Compound & System & Functional & Hirshfeld charge on the Mo atom [e] & Hirshfeld charge on each F atom [e] \\
\hline
gaseous MoF6 & name: molybdenum hexafluoride & ωB97X-D3(BJ) & 1.15 & -0.19 \\